Calculated properties

r²SCAN run on W2LaTlO8 (space group C2/m, no. 12) finished: electron density of states mass = 6.8 m_e, effective density of conduction states at 300 K = 4.4e+20 per cm³, distance to the next conduction band = 0.01 eV, hole mass = 1.9 m_e, hole density of states mass = 3.9 m_e, effective density of valence states at 300 K = 1.9e+20 per cm³
r²SCAN run on AuLa4GeO (space group Cmcm, no. 63) finished: volume = 27.1 Å³/atom
r²SCAN run on AlGaNi4 (space group C2/m, no. 12) finished: mean Bader basin volume (Ni) = 12.8 Å³, mean Bader basin volume (Ga) = 11.3 Å³, mean Bader basin volume (Al) = 5.4 Å³
r²SCAN run on RuNb3P6O24 (space group R3, no. 146) finished: net magnetic moment = 0.03 μB/atom